## quartz-type GeO₂, Ptᵢ diffusion, path: the lowest for long-range travel along one line, charge 0
DFT-r2SCAN results
remark: a rival form or path lies close; not checked against measurements
strain derivative of the migration barrier for biaxial strain in the (001) plane (tensile positive): -44 meV/%
lower limit over orientations of the slope of hopping barrier versus tensile strain, uniaxial loading along [100]: -29 meV/%
highest change in migration barrier per unit tensile strain over all orientations, uniaxial stress along [100]: -4 meV/%

## wurtzite BeO, Wᵢ diffusion, path: the lowest for long-range travel within one plane, charge +2
DD-r2SCAN results
remark: a rival form or path lies close; the supercell may bias an open shell's anisotropy; not checked against measurements
strain derivative of the migration barrier for biaxial strain in the (001) plane (tensile positive): 96 meV/%
lower limit over orientations of the slope of hopping barrier versus tensile strain, uniaxial loading along [100]: -21 meV/%
highest change in migration barrier per unit tensile strain over all orientations, uniaxial stress along [100]: 107 meV/%